Simulation summary

[DFT-r2SCAN] LiH3Se2O6 (space group Pc), neutral O vacancy (site 4 of 6), 48-atom cell, from the pure elements: defect formation enthalpy ΔHf = 2.87 eV
[DFT-r2SCAN] Ta5VCN5 (space group P3m1), neutral Ta vacancy (site 2 of 5), 48-atom cell, from the pure elements: defect formation enthalpy ΔHf = 3.75 eV
[DFT-r2SCAN] Zr3PdZn8 (space group Cm), neutral Zn vacancy (site 1 of 4), 36-atom cell, from the pure elements: defect formation enthalpy ΔHf = 0.96 eV
[r²SCAN+rVV10] CuZrSc4 (space group P4/mmm), neutral V(Sc) (12-fold site), 24-atom supercell, referenced to the pure elements: defect formation enthalpy ΔHf = 2.27 eV
[DFT-PBEsol] Pd3Te4 (space group C2/m), neutral V(Pd) (8-fold site), palladium-rich, 28 atoms/cell: defect formation enthalpy ΔHf = 0.65 eV
[DFT-r2SCAN] Cr5S8 (space group C2/m), neutral Cr vacancy (site 3 of 3), 26-atom cell, Cr-rich (remark: not the ground state; doubtful: it includes the strain energy of another functional's geometry): defect formation enthalpy ΔHf = 3.23 eV
[DFT-PBEsol] GaCuPt2 (space group P4/mmm), neutral V(Ga), 32-atom supercell, referenced to the pure elements: defect formation enthalpy ΔHf = 2.71 eV
[r²SCAN+SOC] SnZr4C2Sb (space group P-6m2), neutral V(Zr) (site 2 of 2), 32-atom supercell, referenced to the pure elements (remark: doubtful): defect formation enthalpy ΔHf = 4.44 eV
[rev-vdW-DF2] PtSnTaS6, neutral V(S) (next to 1 Pt and 2 Sn) in a sheet, 27-atom supercell, referenced to the pure elements (remark: doubtful: it includes the strain energy of another functional's geometry): defect formation enthalpy ΔHf = 0.30 eV
[DFT-HSE06] InAl4P5 (space group I-4m2), neutral P vacancy (site 2 of 3), 50-atom cell, from the pure elements (remark: doubtful: it includes the strain energy of another functional's geometry): defect formation enthalpy ΔHf = 4.76 eV
[optB88-vdW] NbSrO3 (space group R-3c), neutral V(Sr), 40-atom supercell, referenced to the pure elements (remark: doubtful: it includes the strain energy of another functional's geometry): defect formation enthalpy ΔHf = 2.32 eV
[DFT-HSE06] Al2CuIr (space group Fm-3m), neutral V(Al), 32-atom supercell, referenced to the pure elements (remark: doubtful: it includes the strain energy of another functional's geometry): defect formation enthalpy ΔHf = 1.88 eV
[PET-OMat-S (machine-learned potential)] SnTi2Sr3O9 (space group P-3m1), neutral Sn(Ti), 30-atom supercell, referenced to the pure elements: defect formation enthalpy ΔHf = 4.95 eV
[r²SCAN+rVV10] Zn3Be2SSe4 (space group I-4m2), neutral Be(i), 50-atom supercell, referenced to the pure elements: defect formation enthalpy ΔHf = 3.47 eV
[vdW-DF2] Mo2Si (space group I4/mcm), neutral O(i), silicon-rich, 24 atoms/cell (remark: doubtful: it includes the strain energy of another functional's geometry): defect formation enthalpy ΔHf = 0.47 eV
[MACE-MPA-0 (machine-learned potential)] La8As4PSe3 (space group R-3m), neutral V(As) (site 1 of 2), 32-atom supercell, referenced to the pure elements: defect formation enthalpy ΔHf = 3.63 eV
[DFT-PBEsol] Ag15In4Bi (space group P4/mmm), neutral In vacancy (site 1 of 2), 40-atom cell, from the pure elements (remark: doubtful): defect formation enthalpy ΔHf = 1.08 eV
[DFT-PBEsol] In8Au5Sb2 (space group Cm), neutral V(In) (site 4 of 8), 45-atom supercell, referenced to the pure elements: defect formation enthalpy ΔHf = 0.23 eV
[DFT-PBEsol] Ti6Ga2O (space group Fm-3m), neutral O interstitial, 36-atom cell, from the pure elements: defect formation enthalpy ΔHf = -3.12 eV
[SevenNet-0 (machine-learned potential)] RbAg3Te2 (space group P-3m1), neutral Te vacancy, 36-atom cell, from the pure elements: defect formation enthalpy ΔHf = 2.13 eV
[DFT-HSE06] SnGaMg14 (space group Amm2), neutral V(Mg) (site 7 of 7), 32-atom supercell, referenced to the pure elements (remark: doubtful: it includes the strain energy of another functional's geometry): defect formation enthalpy ΔHf = 0.63 eV
[PET-OMat-S (machine-learned potential)] VMnSe3 (space group Pm), neutral Vac(Mn), 30-atom supercell, referenced to the pure elements (remark: doubtful: it includes the strain energy of another functional's geometry): defect formation enthalpy ΔHf = 0.85 eV
[DFT-PBEsol] Sn3Ge5 (space group P-4m2), neutral Ge vacancy (next to 4 Sn), 32-atom cell, Sn-rich: defect formation enthalpy ΔHf = 1.41 eV
[DFT-PBEsol] Y2LuAlO6 (space group R-3), neutral Y vacancy, 30-atom cell, from the pure elements (remark: doubtful): defect formation enthalpy ΔHf = 11.98 eV
[r²SCAN+SOC] Al3ZnPd4La2 (space group C222), neutral V(La), 30-atom supercell, referenced to the pure elements (remark: doubtful: it includes the strain energy of another functional's geometry): defect formation enthalpy ΔHf = 3.72 eV
[DFT-HSE06] Hg2Cd4Se5Te (space group Cm), neutral V(Hg) (next to 3 Se and 1 Te), 36-atom supercell, referenced to the pure elements (remark: doubtful: it includes the strain energy of another functional's geometry): defect formation enthalpy ΔHf = 2.95 eV
[SevenNet-l3i5 (machine-learned potential)] Sc4CNO2 (space group I4/mmm), neutral V(Sc) (next to 2 C, 2 N and 2 O), 40-atom supercell, referenced to the pure elements: defect formation enthalpy ΔHf = 3.85 eV
[DFT-PBEsol] Sn2Pb5Se7 (space group Immm), neutral V(Se) (site 3 of 4), 28-atom supercell, referenced to the pure elements: defect formation enthalpy ΔHf = 2.21 eV
[DFT-r2SCAN] Rb2ThSnS4 (space group P2/m), neutral Rb vacancy (site 1 of 2), 32-atom cell, from the pure elements: defect formation enthalpy ΔHf = 2.69 eV
[PET-OMat-S (machine-learned potential)] Cd2Mg2S3Se (space group Cm), neutral Mg(i), 32-atom supercell, referenced to the pure elements: defect formation enthalpy ΔHf = 1.14 eV
[PET-MAD-S 1.6 (machine-learned potential)] TaNbMo6 (space group P4/mmm), neutral Nb-on-Mo antisite (site 3 of 3), 32-atom cell, from the pure elements: defect formation enthalpy ΔHf = 0.13 eV
[GAM] Co2Fe (space group R3m), neutral Co(Fe) (6-fold site), iron-rich, 24 atoms/cell (remark: doubtful: it includes the strain energy of another functional's geometry): defect formation enthalpy ΔHf = -0.36 eV